DFT results

Formula, Symmetry, Case, Method, Remark, Substitution energy [eV]
rock-salt GaTe, Fm-3m, "Zn substituting for Ga, 1 in 27", r2SCAN+SOC, doubtful: it includes the strain energy of another functional's geometry, -0.29